Simulation summary

Calculations on Li$_{12}$Sc$_{4}$SO$_{11}$ (Amm2) with DFT (PBEsol) yield an E$_{form}$ of -2.17 eV per atom.
With MACE-MPA-0 (machine-learned potential), we obtain for Li$_{2}$NbOsS$_{6}$ (R$\bar{3}$) an E$_{form}$ of -0.57 eV per atom.
With PET-MAD-S 1.6 (machine-learned potential), we obtain for ScInN$_{2}$ (C2/m) an E$_{form}$ of -1.06 eV per atom.
Calculations on In$_{3}$PAsSb (Imm2) with revPBE (remark: doubtful: it includes the strain energy of another functional's geometry) yield an E$_{form}$ of -0.16 eV per atom.
With revTPSS, we obtain for AlIn$_{5}$PAs$_{5}$ (Pm) (remark: doubtful: it includes the strain energy of another functional's geometry) an E$_{form}$ of -0.21 eV per atom.
With DFT (PBE), we obtain for ZrTaSe$_{2}$Te$_{2}$ (P$\bar{6}$m2) (remark: doubtful: it includes the strain energy of another functional's geometry) an E$_{form}$ of -0.79 eV per atom.
With DFT-LDA, we obtain for SnGeBi$_{2}$Te$_{5}$ (R3m) an E$_{form}$ of -0.16 eV per atom.
With vdW-DF-cx, we obtain for MgZnO$_{2}$ (R$\bar{3}$m) an E$_{form}$ of -2.38 eV per atom.
Calculations on Co$_{6}$TiSiGe$_{5}$ (P6mm) with DFT (PBE) (remark: doubtful: it includes the strain energy of another functional's geometry) yield an E$_{form}$ of -0.29 eV per atom.
Calculations on W$_{3}$HfSi$_{5}$ (Cm) with DFT (PBEsol) yield an E$_{form}$ of -0.31 eV per atom.
With DFT-LDA, we obtain for CoNiSbI (P3m1) (remark: doubtful: it includes the strain energy of another functional's geometry) an E$_{form}$ of 0.08 eV per atom.
With DFT (PBE), we obtain for LaAl$_{2}$TiO$_{6}$ (P3m1) an E$_{form}$ of -2.59 eV per atom.
Calculations on K$_{3}$Na$_{3}$Bi$_{2}$ (P$\bar{6}$m2) with PBE+rVV10L (remark: doubtful: it includes the strain energy of another functional's geometry) yield an E$_{form}$ of -0.33 eV per atom.
Calculations on CuGaSeTe (P4/mmm) with PBE+D4 yield an E$_{form}$ of -0.16 eV per atom.
Calculations on Sr$_{3}$HfMn$_{2}$O$_{9}$ (P4/mmm) with DFT (PBE) (remark: not the ground state) yield an E$_{form}$ of -2.60 eV per atom.
With DFT-LDA, we obtain for ScGe$_{2}$SbSe$_{5}$ (P3m1) an E$_{form}$ of -0.69 eV per atom.